Within transition-state theory on r²SCAN-D4//PBE0-D3(BJ), the gas-phase reaction Ir(EtCp)(CO)2 + NH3 → Ir(NH2)(CO)2 + EtCpH (remark: not checked against measurements; the saddle lies below the separated products; the barrier from the reactants' complex may be much higher) is found to have a log10 of the effective first-order rate constant in s⁻¹ for 100 Pa of coreactant at 200 °C of -8.3, a log10 of the effective first-order rate constant in s⁻¹ for 100 Pa of coreactant at 300 °C of -6.5 and a log10 of the effective first-order rate constant in s⁻¹ for 100 Pa of coreactant at 400 °C of -5.2.
the surface reaction between Al(CH3)2* and MoO2Cl2* giving Al(CH3)2Cl* and MoO2Cl* on molybdenum (321) was studied in RPBE//rev-vdW-DF2 (remark: the barrier may be too low, as DFT didn't follow the whole path; a much lower path may exist), where its Ea relative to separately adsorbed reactants equals 1.76 eV.
An N atom (bonded to 2 H, and to 2 Ru of the surface) of intact adsorbed NH2 on Ru(0001) fully covered with fcc-site H (coverage = 0.99/nm2) was studied in PBEsol ΔSCF on r²SCAN+rVV10 geometries (remark: not checked against measurements; at best metastable, as a reacted form is lower; a bond of the surface opens), where its N 1s CLS relative to N coordinated to 3 H in an isolated NH3 molecule, with the pre-adsorption surface work function added equals -2.20 eV.
Within B2GP-PLYP-D3(BJ)//ωB97X-D3(BJ), dissociative electron capture by gaseous TiF2Cl2 to give TiF2Cl + Cl⁻ (remark: not checked against measurements) is found to have a 0 K thermochemical threshold energy of 0.49 eV.
A Zn atom (in C6H18HfN3OZn; bonded to O and N, and to 2 O of the surface) of the adsorbed product of the step Zn-O-H* + Hf(NMe2)4 → Zn-O-Hf(NMe2)3* + HNMe2 (earlier: ZnMe2 binds at O-H and loses Me as CH4, then H2O replaces the grafted group's Me with OH, releasing CH4) on α-cristobalite SiO2(101) with 4.9 single silanols per nm² (coverage 0.61 per nm²) was studied in HSE06 ΔSCF on r²SCAN+rVV10 geometries (remark: its lab check passed, but had no case like this; its calibration, in a metal, may not carry over; the product may have lower forms), where its Zn 2p3/2 binding energy (referenced to the vacuum level of the adsorbate-free surface, calibrated to one measured line) equals 1027.55 eV.
the gas-phase dissociation MoO(OMe) → MoO + OCH3 was studied in ωB97M-V//ωB97X-D3(BJ) (remark: not checked against measurements), where its ΔE_diss(0 K) equals 4.45 eV.
O_i in a-InGaZnO4 (quench rate 270 K/ps) (charge -2, as an oxide ion, with O bonded to Ga at 1.97 Å, Zn at 2.09 Å, In at 2.19 Å, In at 2.30 Å) was studied in r2SCAN (remark: a learned potential made the glass), where its highest harmonic wavenumber of the defect with the host atoms frozen equals 506 cm-1 and its Bader effective charge of that O equals -1.30 e.
gaseous Ga(OtBu) (name: (tert-butoxo)gallium) was studied in ωB97M-V//ωB97X-D3(BJ) (remark: not checked against measurements), where its first adiabatic ionization energy equals 8.78 eV.
Within r2SCAN, a complex of substitutional O on the N site and substitutional P on the Si site in beta-Si3N4 (q = -2, N site (3 × Si, 1.73 Å)) is found to have a N Bader charge (one atom, 1.7 Å from the defect center) of -2.17 e, a N Bader charge (one atom, 1.8 Å from the defect center) of -2.20 e, a N Bader charge (one atom, 2.2 Å from the defect center) of -2.20 e, a q_Bader(Si) for one atom 2.8 Å from the defect center (lower of 2 distinct values at this distance) of 3.02 e, a Si QTAIM charge (single atom, 2.8 Å from the defect centre, higher-valued of 2 site types there) of 3.12 e and an average Bader charge of 3 Si atoms 3.0 Å from the defect center of 3.09 e.
Within PBEsol, hcp Re (remark: not checked against measurements; the lattice has imaginary phonons at 295 K in one or more functionals) is found to have a square of the intraband plasma energy along the a axis of 50.1 eV² and a squared Drude plasma frequency (ħω_p)² along c of 78.4 eV².
Within ωB97M-V without VV10//ωB97X-D3(BJ), gaseous SeCl(NH2) (name: amidochloroselenium) is found to have a permanent dipole moment of 1.97 D.
the intermediate in the aqueous cleavage of the Si-Si bond of Si(OH)3-SiH3 (a cluster model of silicon) by OH⁻ (4 further explicit waters, etchant at 1 mol/L, associative path; at this point: adduct) was studied in B3LYP-D4/C-PCM, where its Si-Si bond distance (bond to the leaving group) equals 2.367 Å.
the gas-phase dissociation SiMe(NH2)2 → SiMe(NH2) + NH2 was studied in ωB97M-V//ωB97X-D3(BJ) (remark: not checked against measurements), where its ΔE_diss(0 K) equals 2.68 eV.
Within r²SCAN+rVV10, substitutional B on the Al site at the 180° domain wall lying in the (10-10) plane of wurtzite AlN (IDB* zigzag wall, q = 0, 93 Å² of wall per defect) (remark: not checked against measurements) is found to have a binding energy between defect and domain wall, Eb > 0 for attraction of 0.158 eV and an energy difference between the two domains (absolute value) of 0.000 eV.
An isolated [110] nanowire with a diameter of 0.46 nm, made of Pt (No. 225) (3 atoms/cell) was studied in PBEsol (remark: this method missed its lab check on elements' work functions), where its electron work function equals 5.36 eV.
The reaction Si-N + HF → Si-F + H-N of one molecule with one Si-N bond in hydrogenated silicon-rich silicon nitride (SRN, a-SiN:H, H atomic fraction 13%) represented by Si52N56H16 (N bound to 3 Si is displaced from Si with 1 H and 3 N ligands, at a single representative 1.75 Å bond forming Si–N–Si angles of 108° and 125°) was studied in PBE0-D3(BJ) on r²SCAN+rVV10 geometries (remark: barely checked against measurements; the glass is a bond-switching model; probably about 0.2 eV too low, to judge by coupled cluster on molecules; the attacked bond doesn't fully break), where its transition-state energy relative to the gas-phase molecule and pristine glass equals 0.77 eV and its Ea (from the molecule's lowest state next to the bond) equals 1.22 eV.
Substitutional Cu on the Al site in cubic AlAs (-2 charge state, 1 × 10²⁰ defects per cm³, at 300 K within the relaxation time approximation, excluding scattering by free carriers) was studied in HSE06 (partly with r²SCAN force constants) + T-matrix and Boltzmann transport (remark: the same calculation in r2SCAN missed its lab check on dopants that give free carriers; the defect's scattering is probably a little low), where its phonon frequency at 50% cumulative lattice thermal conductivity equals 1.6 THz and its mean free path below which phonons carry 50% of the heat equals 360 nm.
the GeCl + I⁺ + 2e⁻ channel in the electron ionization of gas-phase GeClI was studied in r²SCAN-D4//ωB97X-D3(BJ) (remark: not checked against measurements), where its 0 K thermochemical threshold energy equals 13.22 eV.
A complex of a Ga monovacancy and a N monovacancy in α-GaN (N↑ − N↓ equivalent to 1 μB at q = +3 and 2 μB at q = +2) was studied in HSE06 (remark: the spin is unsure; may be a broken-symmetry spin state), where its mass-weighted atomic displacement between the relaxed +3 and +2 charge states equals 1.95 amu^½ Å and its maximum displacement of any atom between the q = +3 and q = +2 geometries equals 0.21 Å.
A free-standing 3.03 nm thick (111) film of IrAl (Pm-3m) (35 atomic layers, both faces Al-terminated, 300 K, current along [1-21]) was studied in PBEsol + non-self-consistent spin-orbit coupling on rescaled r²SCAN geometries (remark: not checked against measurements), where its ballistic Landauer conductance per width equals 11.6 G₀/nm, its ballistic conductance normalised to cross-sectional area equals 0.297 ×10¹⁵ S/m², its area-normalized ballistic conductance relative to bulk equals 0.958 and its conductivity relative to bulk at the same constant relaxation time equals 0.782.
a polar Pca2_1 Hf0.5Zr0.5O2(001) slab between the (110) faces of two molybdenum electrodes shorted together (8 cation planes thick, ordered alloy, bcc Mo strained to fit the film, abrupt single-domain model, polarization counted from cubic fluorite, with Ti in place of all the outermost cations at its top interface, polarized away from the top interface, at the interface that the polarization points toward) was studied in r²SCAN+rVV10 (remark: not checked against measurements), where its surface density of contacts between the film's O and the electrode's Mo equals 11.4 per nm², its smallest interatomic separation between film-side O and electrode-side Mo equals 2.12 Å, its mean contact distance between the film's oxygen and the electrode's molybdenum atoms equals 2.18 Å, its surface density of contacts between the film's Hf and the electrode's Mo equals 13.9 per nm², its smallest interatomic separation between film-side Hf and electrode-side Mo equals 2.80 Å and its mean contact distance between the film's hafnium and the electrode's molybdenum atoms equals 3.26 Å.
Within ωB97M-V//ωB97X-D3(BJ), the gas-phase dissociation SiCl3(OiPr) → SiCl3 + OiPr (remark: not checked against measurements) is found to have a ΔE_diss(0 K) of 5.15 eV.
Within r2SCAN, an O atom (bonded to 2 Ga and 1 Zn; 2.88 Å from the defect) at interstitial H (charge -1; as a hydroxyl; nearest metals Zn at 2.4 Å, Zn at 2.5 Å, Zn at 2.6 Å, In at 2.8 Å and Zn at 3.1 Å) in amorphous In-Ga-Zn oxide (In:Ga:Zn = 1:1:2) (remark: not checked against measurements; a learned potential made the glass; it may ionize in a larger cell; metals trap two of the electrons, and in HSE06 such forms are almost never as stable as charge +1; without the cell's charged background, about 0.2 eV higher per unit of positive charge; with the core hole its sign may differ) is found to have an O 1s XPS binding energy shift (initial-state approximation) referenced to the mean of all O sites in the defect-free film of -0.27 eV and an initial-state O 1s core-level binding energy shift relative to the same atom in the defect-free structure of -0.20 eV.
A Zn atom (bonded to 4 O at 1.91 to 2.06 Å) (the higher in coupling of 2 such) in amorphous In-Zn oxide (In:Zn = 1:3) (defect-free, quenched sample 4) was studied in LAK on r²SCAN geometries (remark: such values missed their lab check; a learned potential made the glass), where its zinc-67 quadrupolar coupling C_Q equals 18.4 MHz.